Computed values

When cubic Hf3Te [Pm-3n, No. 223] is calculated with DFT (LDA) (remark: doubtful: it includes the strain energy of another functional's geometry), the formation energy from the elements is -0.24 eV per atom.

We ran PET-OMAD-S (machine-learned potential) on orthorhombic HgGePAs [I212121, No. 24] and found that its formation energy from the elements is 0.02 eV per atom.

When trigonal GaAlBAs3 [P3m1, No. 156] is calculated with TM, the formation energy from the elements is -0.05 eV per atom.

When NaRbS [P42/mmc] is calculated with PET-OMAD-S (machine-learned potential), the formation energy from the elements is -0.94 eV per atom.

We ran BEEF-vdW on hexagonal Ca3Ag [P-6m2, No. 187] and found that its formation energy from the elements is -0.10 eV per atom.

We ran DFT-HSE06 on La2Y2PSbBi2 [P2/m] and found that its formation energy from the elements is -1.37 eV per atom.

When hexagonal Ca3ZnAl3Ga2 [P-62m, No. 189] is calculated with TM (remark: doubtful: it includes the strain energy of another functional's geometry), the formation energy from the elements is -0.34 eV per atom.

We ran DFT-HSE06 on trigonal Lu2N [P-3m1, No. 164] and found that its formation energy from the elements is -1.11 eV per atom.

When monoclinic HfZrPtSe6 [Cm, No. 8] is calculated with r²SCAN+SOC (remark: doubtful: it includes the strain energy of another functional's geometry), the formation energy from the elements is -1.14 eV per atom.

When rhombohedral Bi2Sn3Sb6 [R3m, No. 160] is calculated with DFT (LDA) (remark: doubtful: it includes the strain energy of another functional's geometry), the formation energy from the elements is 0.01 eV per atom.

When orthorhombic Ta2HfSi6 [C222, No. 21] is calculated with DFT (LDA), the formation energy from the elements is -0.58 eV per atom.

We ran DFT-r2SCAN on rhombohedral Pd2Ni3Sn2 [R-3m, No. 166] and found that its formation energy from the elements is -0.20 eV per atom.

When tetragonal W2NiSi [P4/mmm, No. 123] is calculated with DFT-HSE06, the formation energy from the elements is 0.10 eV per atom.

We ran MS0 on NaSr2LaTe4 [P2/m] and found that its formation energy from the elements is -1.67 eV per atom.

We ran DFT-r2SCAN on orthorhombic ordered Ta0.75Nb0.25W [Cmmm, No. 65] and found that its formation energy from the elements is -0.08 eV per atom.

We ran DFT-PBEsol on MgTiIrZn [F-43m] and found that its formation energy from the elements is -0.43 eV per atom.

We ran DFT (LDA) on orthorhombic SrCaMgP2 [Cmc21, No. 36] and found that its formation energy from the elements is -1.15 eV per atom.

We ran DFT (LDA) on tetragonal ordered In0.5Ga0.5S [I4/mcm, No. 140] and found that its formation energy from the elements is -0.64 eV per atom.

We ran DFT-PBEsol on NaAgS [Cmme] and found that its formation energy from the elements is -0.58 eV per atom.

When cubic MgTiAuPd [F-43m, No. 216] is calculated with PET-MAD-S 1.6 (machine-learned potential), the formation energy from the elements is -0.54 eV per atom.

When monoclinic ordered AuInS1.5Se0.5 [C2, No. 5] is calculated with PET-MAD-S 1.6 (machine-learned potential), the formation energy from the elements is -0.45 eV per atom.

When hexagonal AgCu6In [P-6m2, No. 187] is calculated with r²SCAN-L, the formation energy from the elements is 0.05 eV per atom.

When tetragonal Ti4IrPt [P4/mmm, No. 123] is calculated with DFT-r2SCAN, the formation energy from the elements is -0.77 eV per atom.

When tetragonal W5NbAl2 [P-4m2, No. 115] is calculated with DFT-r2SCAN, the formation energy from the elements is -0.13 eV per atom.

In experiments on LaAlO3 (R-3c), the formation enthalpy is -3588 kJ/mol for La2Al2O6, or -3.7185 eV/atom (298 K). We ran DFT-PBEsol on rhombohedral LaAlO3 [R-3c, No. 167] and found that its formation energy from the elements is -3.40 eV per atom.

When MnPd2Ga (Fm-3m) is measured, the formation enthalpy is -218 kJ/mol (L21). When MnPd2Ga [Fm-3m] is calculated with optPBE-vdW, the formation energy from the elements is -0.41 eV per atom.

When VMnZn [I4mm] is calculated with SCAN+rVV10, the formation energy from the elements is -0.02 eV per atom.

We ran DFT (LDA) on monoclinic ordered In0.25Al0.75P0.5As0.5 [Cm, No. 8] (remark: doubtful: it includes the strain energy of another functional's geometry) and found that its formation energy from the elements is -0.45 eV per atom.

Experimentally, GeO2 (phase not stated) has a formation enthalpy of -131.7 kcal/mol (298 K). We ran DFT-HSE06 on GeO2 [I-4] and found that its formation energy from the elements is -1.67 eV per atom.

We ran mBEEF on hexagonal W3TiC4 [P-6m2, No. 187] (remark: doubtful: it includes the strain energy of another functional's geometry) and found that its formation energy from the elements is -0.13 eV per atom.

We ran DFT-HSE06 on tetragonal CuZr2As3 [P-4m2, No. 115] and found that its formation energy from the elements is -0.84 eV per atom.

When tetragonal SrRuP [P4/nmm, No. 129] is calculated with MACE-MPA-0 (machine-learned potential), the formation energy from the elements is -0.87 eV per atom.